First-principles data

HISS run on Mg2SeTe (R-3m) finished: computed smallest direct gap = 2.515 eV
r²SCAN run on Sc5SbSe4 (Immm, #71), (100) surface plane, 11.0 Å film finished: surface energy = 0.45 J/m2
HSE run on beta-silicon nitride, Nb_Si, 16.7% Nb (remark: doubtful) finished: net spin moment of the cell = 0.500 μB
DFT-LDA run on TaHf2S4Se2 (Cm, #8) (remark: doubtful: it includes the strain energy of another functional's geometry) finished: formation energy = -1.25 eV/atom
WC run on Cu2GeS2Se (Imm2, #44) finished: density of states within about 0.4 eV of the Fermi level = 0.096 states/eV per atom
optB88-vdW run on SrScPt2Zn (I-4m2, #119), neutral O_i, 25-atom cell finished: density of states within about 0.4 eV of the Fermi level = 0.474 states/eV per atom
r²SCAN run on CsOsNO3 (Pnma, #62), (010) surface plane, 10.9 Å film finished: electron affinity = 3.99 eV
vdW-DF2 run on Zr2GaC (R3m), Ge substituting for Ga, 1 in 7 finished: density of states within about 0.4 eV of the Fermi level = 0.430 states/eV per atom
PBEsol+DMFT run on ScFe2Pt9 (P4/mmm, #123) (remark: not the ground state) finished: largest lasting moment of a d shell in the paramagnet = 2.921 μB, largest instantaneous moment of a d shell = 3.054 μB
DFT-LDA run on CaZrO3 (Cmcm), (010) surface, 20.7 Å film finished: electron affinity = 1.54 eV
HSE run on MnPd5 (C2/m, #12) (remark: not the ground state) finished: volume = 15.1 Å³/atom
r²SCAN+rVV10+SOC run on famatinite Cu3SbS4 finished: density of states within about 0.4 eV of the Fermi level = 0.239 states/eV per atom